Formula	Space group	Case	experiment	Theory	Remark	Enthalpy of formation [eV/atom]
BaPbSn2O6	I-42m	-	-	PBE	-	-1.7
HgZnS2	P3m1	-	-	LDA	doubtful: it includes the strain energy of another functional's geometry	-0.6
SnGe3S4Se4	-	2D sheet	-	RPBE+D3	-	-0.2
Ca2N	R-3m	-	-	LDA	doubtful: it includes the strain energy of another functional's geometry	-1.0
PuNi3-type ThFe3	R-3m	-	-	SevenNet-0 (machine-learned potential)	-	-0.1
SiS2O6	P21/c	-	-	r²SCAN	-	-1.7
RbO	Immm	-	formation enthalpy -472 kJ/mol for Rb2O2 (298 K)	PBE	doubtful: it includes the strain energy of another functional's geometry	-1.0
MgTe	P63mc	-	MgTe (phase not stated): formation enthalpy -50 kcal/mol (298 K)	PET-OMat-S (machine-learned potential)	-	-0.9